Calculated properties

Compound; Symmetry; Case; Theory; Remark; Result
(10-10)-oriented CoCuSn6 surface; #148; t_film = 7.0 Å; HSE06; -; work function 4.20 eV
Al2BP2As; #119; -; r2SCAN; -; volume 18.1 Å³ per atom
Ba2In3Ga4Sn; P-4m2; neutral Ga vacancy (site 3 of 3), 30-atom cell; PBEsol; -; density of states within about 0.4 eV of the Fermi level 0.359 states/eV per atom
(010)-oriented Sr2SbSnP surface; #11; t_film = 4.4 Å; HISS; -; ionization potential 4.39 eV
WTi3Mo2C6; C2/m; neutral Ti vacancy (site 2 of 2), 36-atom cell; r2SCAN; -; "mean outward shift of the defect site's first shell of neighbours 0.021 Å; largest shift of a host atom 0.126 Å"
Ni5AgAu2In16; I222; -; HSE06; -; "density of states within about 0.4 eV of the Fermi level 0.360 states/eV per atom; energy of mixing from Ag3AuIn8 and Ni3AuIn8 in the Ibam structure 7.013 meV/atom"
(010)-oriented ScZr4In surface; #65; t_film = 14.1 Å; PBEsol; -; work function 4.04 eV
Ta2Sn3Se10; #2; In_Sn center (site 1 of 2), substituted fraction x = 1/6; HSE12; -; density of states within about 0.4 eV of the Fermi level 0.175 states/eV per atom
In4Al4PNAs6; #121; -; r2SCAN; -; "density 4.710 g/cm³; mean distance to the nearest neighbour 2.390 Å; lattice constant a 5.722 Å; lattice constant c 22.87 Å; mean distance from P to its 4 nearest neighbours 2.575 Å; mean distance from N to its 4 nearest neighbours 2.227 Å"
LaGa6Al; #123; neutral V_Al center, cell size N_atoms = 32; HSE06; -; density of states within about 0.4 eV of the Fermi level 0.302 states/eV per atom
(110)-oriented Y4ScSe4 surface; #87; t_film = 6.2 Å; PBEsol; -; density of states within about 0.2 eV of the Fermi level 0.954 states/eV per atom
PtAgF6; #163; neutral V_Pt center, 48-atom host supercell, chemical potentials taken from the elemental phases; PBEsol; -; formation energy 6.61 eV
Y4ScSe7; Cm; -; LDA; -; density of states within about 0.4 eV of the Fermi level 0.244 states/eV per atom
CdMgZn4O6; #8; -; MACE-MPA-0+D3(BJ) (machine-learned potential); -; bulk modulus 124 GPa
(010)-oriented AuAl surface; #62; t_film = 8.8 Å; PBEsol; -; work function 4.32 eV
B4CO4; -; (110) slab, roughly 12 angstroms thick, using the ordered phase's crystallographic axes; PBEsol; -; "lattice constant a 3.687 Å; lattice constant b 8.058 Å; mean distance to the nearest neighbour 1.469 Å; height between the outermost atoms 11.12 Å"
TiNb2; Cmcm; (001) surface, 9.5 Å film; PBEsol; -; work function 4.67 eV
(11-20)-oriented ScPd2Ga surface; #194; t_film = 10.6 Å; HSE06; -; density of states within about 0.2 eV of the Fermi level 0.444 states/eV per atom
(110)-oriented Ta2Se3 surface; #11; t_film = 11.9 Å; MACE-MPA-0 (machine-learned potential); -; surface energy 0.99 J/m²
Ti3Pd5; #123; Ni_Ti center (next to 9 Pd and 5 Ti), substituted fraction x = 1/12; LDA; doubtful: it includes the strain energy of another functional's geometry; substitution energy 0.90 eV
Hf5TaC2; #156; neutral H_i center, 32-atom host supercell, chemical potentials taken from the elemental phases; PBEsol; -; formation energy -0.81 eV
(101)-oriented Ba5Ca surface; #123; t_film = 13.7 Å; PBEsol; -; density of states within about 0.2 eV of the Fermi level 1.589 states/eV per atom
Y4ZnSe3; I4/mmm; neutral Zn vacancy, 32-atom cell, from the pure elements; SCAN+rVV10; doubtful: it includes the strain energy of another functional's geometry; formation energy 1.48 eV
(10-10)-oriented BaRh2Sn surface; #194; t_film = 11.8 Å; PBEsol; -; density of states within about 0.2 eV of the Fermi level 0.757 states/eV per atom